strontium magnesium palladium phosphide SrMgPd$_{5}$P$_{2}$ (space group P4/mmm, tetragonal), neutral interstitial Mg, supercell size: 36 atoms; GGA-PBEsol; density of states within about 0.4 eV of the Fermi energy 0.298 states/eV per atom
Ta2Mo2SSe6I (space group Pm), close pair; MS0 (remark: doubtful: the average over energy may be far from the value at the Fermi level itself, and can even change the other way); density of states within about 0.4 eV of the Fermi energy 0.358 states/eV per atom
ordered Ba$_{0.75}$Sr$_{0.25}$CaSn (space group Pm, monoclinic); r2SCAN meta-GGA; enthalpy of formation -0.8 eV/atom
intermetallic MgRh$_{2}$Al (space group P4/mmm, tetragonal), substitutional Cd impurity at the Mg site, 1 out of 8; MS-B86bl (remark: doubtful: it includes the strain energy of another functional's geometry); substitutional energy 0.9 eV
intermetallic ScHfNi, (001)-oriented slab, around 8 Å in thickness, indices relative to the ordered structure's axes, outermost Sc exchanged for Lu; GGA-PBEsol; WF 3.0 eV
ordered Ba$_{0.5}$Sr$_{1.5}$Zn (space group P4mm, tetragonal); PET-OMat-S (machine-learned potential); volume 39 A^3/atom
TaNb2WCo8 (space group P3m1), neutral Co vacancy (site 2 of 4), 36-atom cell, from the pure elements; r2SCAN meta-GGA (remark: doubtful: the cells may be in different spin or electronic states, so their differences needn't come from the stated change); defect formation energy -0.9 eV
(110) zinc(II) oxide surface (space group I4cm, tetragonal), 9.0 Å thick; HSE06 hybrid DFT; electron affinity χ 3.9 eV [experiment: ZnO (P63mc): electron affinity 4.5 eV]
lacunar spinel V$_{4}$GeSe$_{8}$; PET-OMat-S (machine-learned potential) (remark: without LO-TO splitting); top zone-centre optical mode 322 cm^-1
Ag$_{2}$CuNTe$_{4}$ (space group P$\bar{4}$2$_{1}$m, tetragonal); r²SCAN+SOC; volume 26 A^3/atom
Sr3SiO (space group Pnma), (001) surface, 10.6 Å film; HSE12s; ionization energy 2.0 eV
(10$\bar{1}$0) intermetallic ScZr$_{8}$ surface (space group P6/mmm, hexagonal), 14.9 Å thick; HSE12 (remark: doubtful: it includes the strain energy of another functional's geometry); surface formation energy 2.2 J m-2
scandium aluminum germanide ScAlGe (space group Cmcm, orthorhombic), (010) face, 19.6 Å thick; r2SCAN meta-GGA; surface formation energy 1.4 J m-2
ZrP$_{2}$O$_{6}$F$_{2}$, substitutional H impurity at the F site in a sheet, 1 out of 6; HISS (remark: doubtful); ionization energy 9.4 eV
intermetallic V$_{3}$Mn$_{2}$Fe (space group P4/mmm, tetragonal), substitutional Cr impurity at the Mn site, 1 out of 8; GGA-PBEsol; density of states within about 0.4 eV of the Fermi energy 0.865 states/eV per atom; spin polarisation of the electronic states near the Fermi level 13.06 %; largest atomic spin magnetic moment 0.420 Bohr magnetons
ordered Hf$_{0.25}$Zr$_{0.75}$N (space group P$\bar{6}$m2, hexagonal), neutral missing N atom (next to 6 Zr), supercell size: 32 atoms; r2SCAN meta-GGA; density of states within about 0.4 eV of the Fermi energy 0.299 states/eV per atom
NiAs-type aluminium phosphide (space group P6$_{3}$/mmc, hexagonal), substitutional Co impurity at the Al site, 1 out of 18; r2SCAN meta-GGA; density of states within about 0.4 eV of the Fermi energy 0.151 states/eV per atom
strontium gold phosphide SrAuP (space group Immm, orthorhombic), (100) face, 6.4 Å thick; GGA-PBEsol; surface formation energy 1.0 J m-2
LaRh2ZnSi (space group P4/nmm); HSE06 hybrid DFT; density of states within about 0.4 eV of the Fermi energy 0.329 states/eV per atom
Hf$_{2}$MnIr$_{2}$NiAl$_{2}$ (space group P$\bar{4}$m2, tetragonal); HSE06 hybrid DFT; theoretical energy band gap 0.0 eV
CaPtSiGe$_{2}$ (space group I4mm, tetragonal), substitutional La impurity at the Ca site, with 20% lanthanum; r2SCAN meta-GGA; length of lattice vector a 4.400 Å; unit-cell edge length c 9.871 Å; avg. dopant–NN distance (18 neighbors) 3.382 Å; lattice volume change on a per-atom basis 0.580 %
MgBi2O4 (space group C2/m), (010) surface, 6.7 Å film; HSE06 hybrid DFT; ionization energy 6.0 eV
intermetallic MnFe$_{2}$Al (space group Fm$\bar{3}$m, cubic), substitutional Ag impurity at the Al site, 1 out of 8; r2SCAN meta-GGA (remark: not the ground state); density of states within about 0.4 eV of the Fermi energy 0.949 states/eV per atom; spin polarisation of the electronic states near the Fermi level -49.44 %; cell spin magnetic moment 63.62 Bohr magnetons; largest atomic spin magnetic moment 2.934 Bohr magnetons
Ti$_{5}$Al$_{2}$C$_{2}$N (space group R$\bar{3}$m, rhombohedral), neutral missing Al atom, supercell size: 40 atoms; r2SCAN meta-GGA; average displacement of first-nearest-neighbor atoms away from the defect site -0.004 Å; largest displacement magnitude among host-lattice atoms 0.048 Å
SrLaCo (space group Cmcm), (100) surface, 3.9 Å film; HSE06 hybrid DFT; theoretical energy band gap 0.0 eV
bismuth niobate (space group I4$_{1}$/a, tetragonal), neutral missing O atom, relative to the pure elements, supercell of 24 atoms; HSE06 hybrid DFT (remark: doubtful: it includes the strain energy of another functional's geometry); defect formation energy 4.9 eV
ordered SnS$_{1.5}$Te$_{0.5}$ (space group P3m1, trigonal); SCAN; density of states within about 0.4 eV of the Fermi energy 0.204 states/eV per atom
indium bismuth oxide InBiO$_{4}$ (space group Cmmm, orthorhombic), substitutional Cl impurity at the O site (next to 2 Bi and 1 In), 1 out of 16; r2SCAN meta-GGA; substitutional energy 1.2 eV
barium tin oxide (space group C2/c, monoclinic); r2SCAN meta-GGA; length of lattice vector a 11.54 Å; b 10.50 Å; unit-cell edge length c 5.522 Å; ρ$_{calc}$ 6.042 g/cm^3; mean nearest-neighbour (NN) spacing 2.134 Å; conventional unit cell angle β 92.69 deg [experiment: BaSnO3 (cubic, Pm-3m): density 7.24 g/cm³ (298 K)]
Sc$_{5}$Bi$_{2}$Sb$_{2}$Te (space group C2/m, monoclinic); MACE-MPA-0 (machine-learned potential); volume 26 A^3/atom
(100) intermetallic Ti$_{5}$Au$_{2}$Al surface (space group I4/mmm, tetragonal), 10.0 Å thick; r2SCAN meta-GGA; surface formation energy 1.9 J m-2
intermetallic ScInAl, (11$\bar{2}$0)-oriented slab, ~14 Å thick, outermost Al replaced by Mg; GGA-PBEsol; theoretical energy band gap 0.0 eV